Simulation summary

Task: estimate the PBEsol ΔSCF on r2SCAN+rVV10 geometries result for a Si atom (in ClSi; bonded to Cl, and to Ni and 2 Si of the surface) of reacted SiCl2 (split into ClSi (on Ni and Si) and Cl (on Si)) on bare NiSi(010), in the setting Pnma, whose b is the shortest axis (coverage 0.89 per nm²) (remark: its lab check passed, but had no case like this; the thin slab distorts; the surface is metastable, as it has a lower form; other products may be lower).
Answer: Si 2p3/2 core-level binding energy relative to EF (calibrated against one experimental peak) 99.90 eV and binding energy offset of the silicon 2p3/2 photoemission peak from the substrate's own peak 0.14 eV